Simulation summary

We ran vdW-DF-cx on HfPtO4 in Cmmm (started as Cmmm) (remark: doubtful) and found that its hole effective mass (harmonic mean over directions) is 1.590 m₀.
When triclinic C8H12P4 in P-1, triclinic (at 3 GPa) is calculated with r²SCAN+D3(BJ) (remark: doubtful), the hole effective mass (harmonic mean over directions) is 1.124 m₀.
We ran r²SCAN on NaMg2InSe4 in Ama2 (remark: doubtful) and found that its hole effective mass (harmonic mean over directions) is 1.115 m₀.
We ran optB86b-vdW on O1-nickel dioxide (-1.5% uniaxial deformation along [0001]) (remark: doubtful: it relaxed to a cell whose proportions differ from the given one's by over 8%) and found that its hole effective mass (harmonic mean over directions) is 3.324 m₀, its energy difference ΔE with respect to the unstrained lattice is 0.521 meV per atom and its uniaxial stress (tension positive) is -0.619 GPa.
When rhombohedral PbLa2I2 in R-3m, rhombohedral (biaxial ε∥ = -1%, (001) plane) is calculated with r²SCAN+D3(BJ), the hole effective mass (harmonic mean over directions) is 0.662 m₀, the median of the energy distribution of optical transitions is 1.700 eV, the energy difference ΔE with respect to the unstrained lattice is 1.493 meV per atom and the avg. in-plane stress (+ = tension) is -0.582 GPa.
We ran HLE17 on tetragonal Sr2Ca2AsBiO in I4mm, tetragonal (remark: doubtful) and found that its hole effective mass (harmonic mean over directions) is 0.362 m₀.
We ran GGA-PBEsol on delafossite AgInO2 (shear strain of +3.38% between the [1-100] and [11-20] directions) (remark: doubtful: the gap is so narrow that the bands may be inverted) and found that its hole effective mass (harmonic mean over directions) is 0.767 m₀.
In experiments on unstrained GaN (hexagonal, P63mc), the hole mass is 0.8 m_e (300 K). When zinc blende gallium(III) nitride in F-43m, cubic (+1.6% uniaxial deformation along [110]) is calculated with LDA, the hole effective mass (harmonic mean over directions) is 0.384 m₀, the energy difference ΔE with respect to the unstrained lattice is 2.368 meV per atom and the uniaxial stress (tension positive) is 4.364 GPa.
We ran r²SCAN+D3(BJ) on monoclinic O2IF in Cc, monoclinic (remark: doubtful) and found that its hole effective mass (harmonic mean over directions) is 2.364 m₀.
When monoclinic Ti2ZrPb3O9 in Pm, monoclinic (+2.4% uniaxial deformation along [001]) is calculated with GGA-PBEsol, the hole effective mass (harmonic mean over directions) is 0.521 m₀, the energy difference ΔE with respect to the unstrained lattice is 2.632 meV per atom and the uniaxial stress (tension positive) is 1.740 GPa.
We ran r²SCAN on tetragonal ScCs2I5 in P4/mmm, tetragonal (+0.75% uniaxial deformation along [001]) (remark: doubtful) and found that its hole effective mass (harmonic mean over directions) is 0.921 m₀.
When InGaMgO4 in R3m is calculated with optB88-vdW (remark: doubtful), the hole effective mass (harmonic mean over directions) is 2.921 m₀.
We ran GFN1-xTB (tight binding) on orthorhombic Mo3WS6Se2 in Imm2, orthorhombic (at 0.5 GPa) (remark: doubtful: it relaxed to a cell whose proportions differ from the given one's by over 8%) and found that its hole effective mass (harmonic mean over directions) is 1.164 m₀.
We ran r²SCAN+D3(BJ) on CaAgTeI in R-3m and found that its hole effective mass (harmonic mean over directions) is 0.561 m₀.
We ran rVV10 on orthorhombic C7BrF4N in Pna21, orthorhombic (at 3 GPa) and found that its hole effective mass (harmonic mean over directions) is 2.388 m₀.
When Ba3GeS4 in P4/mmm (on the lattice of Ba3SnS4) is calculated with r²SCAN, the hole effective mass (harmonic mean over directions) is 0.400 m₀.